DFT results

crystal, system, functional, remark, ΔE_rxn (separated reactants → adsorbed products) [eV]
bare amorphous HfO2, "reaction Hf(OtBu)4 → Hf(OtBu)3* + OtBu* (Hf(OtBu)4 = tetrakis(tert-butoxo)hafnium), 1.19 nm² cell", ωB97M-V//r²SCAN+rVV10, not checked against measurements; one patch of a glass that a learned potential made, -4.03